DFT results

* amorphous gallium zinc oxide with an atomic Ga:Zn ratio of 1:5, O atom (bonded to 4 Zn; 3.00 Å from the defect) at an O vacancy (charge 0; the missing O was bonded to 4 Zn; nearest metals Zn at 1.5 Å, Zn at 1.8 Å, Zn at 1.9 Å, Zn at 2.5 Å and Zn at 3.3 Å): DFT-r2SCAN (remark: not checked against measurements; a learned potential made the glass; with the core hole its sign may differ) initial-state O 1s binding-energy shift (relative to its element's mean in the defect-free film) 0.15 eV, initial-state O 1s binding-energy shift (relative to the same atom without the defect) -0.01 eV
* Ag (Fm-3m), Cl migration by the interstitial mechanism, at the highest saddle for diffusion in three dimensions, Cl next to 4 Ag: DFT-r2SCAN vibrational energy ħω of Cl in the fixed host (lower of two modes across the path) 35 meV, vibrational energy ħω of Cl in the fixed host (higher of two modes across the path) 35 meV
* CaSi2 (R-3m), Ca vacancy adjacent to O at an interstitial site (V_Ca–O_i), in a hole beside the vacant site: LAK + defect scattering theory (remark: not checked against measurements; probably only metastable against splitting into two defects) residual resistivity in the dilute limit (averaged over directions) 88.4 μΩ cm per at.%
* aqueous-phase B–O bond breaking in the B(OH)F-OSi(OH)3 borosilicate-glass cluster model by HF and H3PO4, 3 further explicit waters, etchant at 1 mol/L, its parts already together, associative path: ωB97M-V/SMD//B3LYP-D4 (remark: this method missed its lab check; the change with temperature is unreliable; rough, as its top isn't a saddle) Gibbs energy barrier at 80 °C (largest rise from the reactants or any minimum reached first) 46.9 kJ/mol, log10 of the Eyring rate per bond in s⁻¹ (80 °C, 1 mol/L of preassociated etchant) 5.9, Gibbs energy barrier at 160 °C (largest rise from the reactants or any minimum reached first) 63.8 kJ/mol, log10 of the Eyring rate per bond in s⁻¹ (160 °C, 1 mol/L of preassociated etchant) 5.3
* HfO2 (Pca21), Si on Hf's site next to Y on Hf's site, charge 0, spin 1/2, about C1 symmetry, nucleus: O with 1 Si at 1.71 Å and 3 Hf at 2.28 to 2.72 Å, 2.53 Å from the atom with the most spin: r2SCAN on HSE06 geometries (remark: a lower, rearranged state exists; the electron may be partly the host's own; in a test radical the isotropic part was over 25% off the all-electron value) isotropic ¹⁷O hyperfine coupling a -7.28 MHz, axial ¹⁷O hyperfine coupling b (A∥ = a + 2b) -5.87 MHz
* formation of RhF5 and GeH3F from RhF6 and GeH3 via gas-phase abstraction: ωB97X-D3(BJ) Hirshfeld charge on the Rh in the first product 0.99 e, Ge-F distance (new bond in the second product) 1.75 Å, Ge-F Mayer bond order (new bond in the second product) 0.92, Hirshfeld charge on the Ge in the second product 0.41 e
* cubic Y2O3 (Ia-3), Al on Y's site next to Hf on Y's site, charge -1, on the Y site with 6 O at 2.25 to 2.33 Å and the Y site with 6 O at 2.28 Å, atom: O with 1 Hf at 1.97 Å and 2 Y at 2.20 to 2.29 Å, 2.0 Å from the defect: HSE06 ΔSCF on r2SCAN geometries (remark: such values missed their lab check) core-level O 1s binding-energy shift (relative to the perfect crystal) -0.75 eV
* body-centered cubic Nb: r2SCAN + Boltzmann transport (remark: the phonons aren't converged) phonon-limited resistivity at 295 K 19.6 μΩ cm, phonon-limited resistivity at 373 K 24.9 μΩ cm
* bare Au(111), ordered monolayer of the sulfonic acid C12H26O3S (R-SO3H → RSO3* + ½ H2, R = dodecyl), 4.58 molecules per nm², 1 per cell: rev-vdW-DF2 (remark: not checked against measurements; without the herringbone reconstruction) reaction energy per molecule (from the uncoated surface and the gas, negative if favourable) -1.07 eV, reaction energy per area (from the uncoated surface and the gas, negative if favourable) -4.9 eV/nm², work function of the uncoated surface 5.44 eV
* corundum (Al2O3), Re atom occupying an Al lattice site (Re_Al), net spin 0 μB at charge +4 and 1 μB at charge +3: DFT-r2SCAN (remark: an unsure charge correction; such values missed their lab check) emission width at 0 K (electron capture at charge +4) 0.66 eV
* sinoite (Si2N2O), Co atom occupying a Si lattice site (Co_Si), charge -2, spin 3/2, about C1 symmetry, nucleus: Co with 1 O at 1.87 Å and 3 N at 1.95 to 1.96 Å, part of the defect and with the most spin: DFT-HSE06 (remark: transition-metal guests' couplings missed their lab check; the orbital term is left out, and may be large) principal ⁵⁹Co hyperfine value (smallest in size) -82.5 MHz, principal ⁵⁹Co hyperfine value (middle in size) -145 MHz, principal ⁵⁹Co hyperfine value (largest in size) -160 MHz, core-polarization part of the isotropic ⁵⁹Co hyperfine coupling -219 MHz
* (101) face of alpha-cristobalite SiO2 carrying 4.9 hydroxyls per square nanometre as single silanols, C atom (bonded to H, 2 C and Sc; C-C 1.42 Å, C-Sc 2.46 Å; one of 8 alike) of intact adsorbed Sc(MeCp)3, coverage 0.61 per nm²: HSE06 ΔSCF on r2SCAN+rVV10 geometries (remark: not checked against measurements; partly dissociated, with a bond stretched by over 18%) core-level C 1s binding-energy shift (relative to C bonded to H, 2 C and Sc in gaseous Sc(MeCp)3, a mean over 8 such atoms) -0.16 eV
* TaN (P-6m2), V_N–Cl complex, Cl next to 6 Ta and 8 N, including the vacancy's formation, Cl taken from HCl with release of H2, removed N referred to the pure element: r2SCAN+rVV10 on rescaled r2SCAN geometries (remark: not checked against measurements) solution energy (without zero-point energy) 6.64 eV, solution energy (with zero-point energy from r2SCAN) 6.67 eV
* an adatom of In on free-standing monolayer 1T-PtS2: r2SCAN+rVV10+SOC (remark: depends on the cell's size; such values missed their lab check) transition level above valence band (0/-1) 2.26 eV, transition level below conduction band (0/-1) -0.25 eV, transition level relative to the vacuum level (0/-1) -4.34 eV
* initially bare amorphous InGaZnO4, then modified (added HBr: 6.0 per nm²), recoil ejection of Br from the surface, kick along the outward normal to the Br atom, which has 1 Br-Zn bond to the surface and is outermost, 1.16 nm² cell at 0 K: DFT-r2SCAN (remark: a learned potential made the glass) length of its Br-Zn bond to the surface (before the kick) 2.30 Å, Bader charge of the kicked Br (before the kick) -0.56 e, mean Bader charge of the Zn bonded to it (before the kick) 1.06 e
* Cl/Ge(100)-(2×1) (two Cl per dimer, one on each atom), recoil ejection of GeCl from the surface, kick 50° from the outward normal at a random open azimuth to the group GeCl as a whole, which has 3 Ge-Ge bonds to the surface and whose Ge lies 2.03 Å below the highest atom, 1.28 nm² cell at 0 K: RPBE on r2SCAN geometries (remark: the same calculation in r2SCAN missed its lab check on differences between elements' cohesive energies) frozen-atom removal energy (to take neutral GeCl far away with every atom frozen) 3.73 eV